DFT results

Compound; Case; Theory; Remark; Change in adsorbate binding energy from the clean surface (positive = weakened, negative = strengthened) [eV]
NH3 adsorbed on Ru(0001) precovered with 3.1 Me-amd per nm²; 1.59 nm² cell, Me-amd: N,N'-dimethylacetamidinate; rev-vdW-DF2; "this method missed its lab check on clean surfaces; the clean surface's cell may differ in width"; 0.65
iridium acetylacetonate Ir(acac)3 on iridium (111) precovered with zinc at 15.5 atoms/nm²; 1.61 nm² cell, acac: acetylacetonate; r2SCAN+rVV10//rev-vdW-DF2; "the same calculation in rev-vdW-DF2 missed its lab check on clean surfaces; the clean surface was searched harder than the layer; it binds differently on the clean surface"; 2.42
Rh(cod)Cp adsorbed on Rh(211) precovered with 7.9 NH per nm²; 1.78 nm² cell, cod: 1,5-cyclooctadiene; rev-vdW-DF2; "this method missed its lab check on clean surfaces; it binds differently on the clean surface"; 2.15
MoO₂(acac)2 adsorbed on Mo(321) precovered with 7.8 O per nm²; 1.67 nm² cell, acac: acetylacetonate; RPBE//rev-vdW-DF2; "the same calculation in rev-vdW-DF2 missed its lab check on clean surfaces; an adsorbed state may be short-lived; it binds differently on the clean surface"; 2.71